Simulation summary

monoclinic Au<sub>2</sub>Bi<sub>3</sub> (P2<sub>1</sub>/m, #11) / r2SCAN+rVV10 / states at the Fermi level 0.43 per eV per atom
monoclinic Ba<sub>8</sub>V<sub>7</sub>O<sub>22</sub> (C2/m, #12) / r2SCAN+U / elastic constant (C44) 36.2 GPa / elastic constant (C55) 38.9 GPa / elastic constant (C66) 42.3 GPa / elastic constant (C15) 2.0 GPa / elastic constant (C25) -3.8 GPa / elastic constant (C35) -1.1 GPa
triclinic Tl<sub>2</sub>BaTcI<sub>8</sub> (P-1, #2) / r2SCAN+rVV10 / energy above hull 51 meV/atom / cohesive energy 2.91 eV/atom / density 5.67 g/cm³ / formation energy with spin-orbit coupling -0.772 eV/atom
SrNi5P3 (Cmcm) / DFT (r2SCAN) / plasma frequency 2.63 eV / rms Fermi velocity 2.75 ×10⁵ m/s / resistivity times mean free path 21.4 ×10⁻¹⁶ Ω m² / lowest plasma frequency 2.15 eV / highest plasma frequency 3.21 eV / resistivity times mean free path along best axis 15.4 ×10⁻¹⁶ Ω m²
trigonal MgRh<sub>3</sub>Al<sub>2</sub> (P-3m1, #164) / DFT (r2SCAN) / formation energy -1.01 eV per atom
rhombohedral Tl<sub>3</sub>Rh<sub>3</sub>NpS<sub>8</sub> (R-3m, #166) / DFT (r2SCAN) / volume 22.0 Å³ per atom
monoclinic Na<sub>3</sub>MoF<sub>6</sub> (P2<sub>1</sub>/c, #14) / r2SCAN+U / nearest neighbours (Mo–F) 2.06 Å / nearest neighbours (Na–F) 2.20 Å
orthorhombic BaAgAmSe<sub>3</sub> (Cmcm, #63) / hybrid DFT (HSE06) / calculated least direct gap 1.09 eV
tetragonal ZrMn<sub>2</sub>Si<sub>2</sub> (I4/mmm, #139) / DFT (r2SCAN) (remark: metallic, and in good metals electrons carry most of the heat) / bulk over shear modulus 1.65 / longitudinal sound speed 6.90 km/s / transverse sound speed 3.99 km/s / mean sound speed 4.43 km/s / Debye temperature 542 K / minimum lattice thermal conductivity 1.4 W/(m K)
double perovskite Sr<sub>2</sub>HoRuO<sub>6</sub> / DFT (r2SCAN) / electron density of states mass 1.9 m_e / effective density of conduction states at 300 K 6.7e+19 per cm³ / distance to the next conduction band of its spin 0.36 eV / hole mass 3.4 m_e / hole density of states mass 4.9 m_e / effective density of valence states at 300 K 2.8e+20 per cm³
La2AuIn7 (P4mm) / DFT (r2SCAN) / plasma frequency 2.87 eV / rms Fermi velocity 5.43 ×10⁵ m/s / resistivity times mean free path 35.8 ×10⁻¹⁶ Ω m² / lowest plasma frequency 1.79 eV / highest plasma frequency 3.27 eV / resistivity times mean free path along best axis 28.6 ×10⁻¹⁶ Ω m²
monoclinic Na<sub>3</sub>ReO<sub>4</sub>(OH)<sub>2</sub> (P2<sub>1</sub>/m, #11) / DFT (r2SCAN) / electron density of states mass 12 m_e / effective density of conduction states at 300 K 1.1e+21 per cm³ / distance to the next conduction band 0.00 eV / hole mass 18 m_e / hole density of states mass 25 m_e / effective density of valence states at 300 K 3.1e+21 per cm³
Na3Pu2TaN6 (C2/m) / DFT (r2SCAN) / sizes of spin moments (with spin-orbit coupling, Pu) 2.80 μB / sizes of spin moments (with spin-orbit coupling, N) 0.15 μB / net spin moment (with spin-orbit coupling) 5.75 μB per formula unit
orthorhombic Y<sub>2</sub>Bi (Pnma, #62) / r2SCAN+rVV10 / resistivity times mean free path along worst axis 83.8 ×10⁻¹⁶ Ω m² / spin polarisation of current 35 %
cubic VFe<sub>4</sub>Au (F-43m, #216), 197Au nuclear gamma resonance (NGR) spectrum / DFT (r2SCAN) / quadrupole splitting (Au) 0.00 mm/s
monoclinic Sc<sub>8</sub>MgC<sub>5</sub> (C2/m, #12) / DFT (r2SCAN) / permittivity at 633 nm (ε1) 3.9 / permittivity at 633 nm (ε2) 12